- AlF₂ on Mo(321): optB88-vdW//rev-vdW-DF2 (remark: the same calculation in rev-vdW-DF2 missed its lab check) formation energy relative to Al(s), HF(g) and H₂(g) -4.85 eV
- gaseous PbH3: PBE0-D3(BJ) Pb-H bond distance, center to ligand 1.774 Å, IAO charge on the central Pb 0.32 e, Bader partial charge on the Pb centre 0.76 e
- β-Si₃N₄, Sb_Si defect: r²SCAN with HSE06 band edges (remark: an unsure finite-size correction; a charge may not be stable; the host's gap may be too narrow; this method missed its lab check) (2-/3-) triple acceptor level above the valence band 5.22 eV, (2-/3-) triple acceptor level below the conduction band 0.55 eV
- Ir (Fm3̄m, #225), fully relaxed (001)[110] shear deformation: r²SCAN linear-elastic shear modulus 278 GPa
- Si(001)-(2×1):H surface, apart from the reacting sites, reaction Cl* + H* → HCl(g) (recombinative desorption) at facing atoms of two dimer rows (Si-Cl and Si-H), slab model with a 2.36 nm² lateral cell: r²SCAN+rVV10 zero-point correction to ΔE_rxn, to the separated products -0.07 eV
- amorphous SiO2 with 4.1 OH per nm², full inhibitor layer of pyridine (bound by pyridine → pyridine*), 1.45 nm² cell, 2.1 molecules per nm²: r²SCAN+rVV10 (remark: one more molecule would fit; one patch of a glass that a learned potential made; the slab has a lower form; this layer may not form) slab HOMO energy vs. vacuum -6.41 eV, E_CBM − E_vac of the slab -1.79 eV
- reaction Ti(N(CH3)2)3Cp(g) + 2 SiCl4(g) + 5 H2(g) → TiSi2(s) + 3 CH3NCH2(g) + 5/2 C2H4(g) + 8 HCl(g): rev-vdW-DF2 (remark: this method missed its lab check, putting depositions too far uphill) reaction energy (electronic) 10.08 eV, free energy of reaction, ΔGr, at 200 °C and a partial pressure of 1 bar for each gas 5.38 eV, free energy of reaction, ΔGr, at 300 °C and a partial pressure of 1 bar for each gas 4.44 eV, free energy of reaction, ΔGr, at 400 °C and a partial pressure of 1 bar for each gas 3.51 eV
- gas-phase reaction B(OEt)3 + H2O → B(OH)(OEt)2 + EtOH: ωB97M(2)//PBE0-D3(BJ) (remark: not checked against measurements; the barrier from the reactants' complex may be much higher) one-step barrier height in enthalpy at 298 K with respect to the free reactants 94.7 kJ/mol
- m-ZrO₂, B_Zr defect, μ_B = 0 eV and μ_Zr = 0 eV, referenced to the elements: r²SCAN with HSE06 band edges (remark: not checked against measurements) ΔEf(q = +2) with the Fermi energy at the VBM 5.71 eV, ΔEf(q = -1) with the Fermi energy at the VBM 8.23 eV, defect formation energy E^f for a mid-gap Fermi level 5.62 eV
- amorphous In-Ga-Zn-O (In:Ga:Zn = 5:1:3), O atom (bonded to 1 In, 1 Ga and 2 Zn; 3.17 Å from the defect) at interstitial H (charge +1; as a hydroxyl; nearest metals Zn at 2.2 Å, Ga at 2.5 Å, In at 2.7 Å, In at 2.7 Å and In at 2.7 Å): r²SCAN (remark: such values missed their lab check; a learned potential made the glass; the structure isn't a minimum in HSE06) nuclear quadrupole coupling constant C_Q of ¹⁷O 3.11 MHz, ηQ 0.56
- [Co(H₂O)₆]²⁺(aq) + NH₃(aq) ⇌ [Co(NH₃)(H₂O)₅]²⁺(aq) + H₂O: PBE0-D3(BJ)/SMD//B3LYP-D4 with no outer waters (remark: the same calculation in ωB97M-V/SMD missed its lab check; the method's mean absolute error on like measurements is 8.8 log units) log10 K_assoc at T = 25 °C 5.5
- gaseous AlCl(NH3), name: amminechloroaluminium: PBE0-D3(BJ)//ωB97X-D3(BJ) (remark: not checked against measurements; the ion is at best metastable) anion vertical detachment energy (anion consists of loosely bound fragments) 0.54 eV
- HfO₂ with tungsten on 12.5% of its cation sites and charge-compensating vacancies on 6.25% of its cation sites, in the polar orthorhombic Pca2_1 phase, relaxed lattice parameters and positions (zero stress), one Hf₂₆W₄O₆₄ SQS, no configurational averaging: DFT-LDA (remark: not checked against measurements) a lattice parameter 5.187 Å, lattice constant b 4.959 Å, lattice parameter c 5.003 Å
- an O vacancy near the interface of orthorhombic Hf0.5Zr0.5O2(100) on amorphous SiO2, 0.6 Å into the amorphous SiO2 from interface 1, total charge 0, reaction: among the atoms of the O vacancy + H2, a step that breaks Zr-H, Hf-H and Si-H and forms Zr-H, Hf-H and Si-H: RPBE (remark: one path at one site in one model; a more direct path may be much lower; not checked against measurements) forward activation energy 1.29 eV, Ea,rev 1.29 eV
- gas-phase dissociative electron attachment e⁻ + IrMe(CO) → IrMe⁻ + CO: B2GP-PLYP-D3(BJ)//ωB97X-D3(BJ) (remark: not checked against measurements; spin-contaminated) 0 K thermochemical threshold energy 1.46 eV
- one K atom on free-standing monolayer 1H-MoTe2 with O in place of one Te of the upper face: HSE06+rVV10 on r²SCAN+rVV10 geometries (remark: the same calculation in r2SCAN+rVV10 missed its lab check) Eb at the lowest-energy site, relative to the free atom (positive = bound) 2.53 eV, ETS (through-sheet penetration, free atom = 0) 2.47 eV, relative energy of the deepest site (zero: adatom on pristine sheet) -0.97 eV, energy relative to an adatom on the pristine sheet at the transition state for passing through 4.04 eV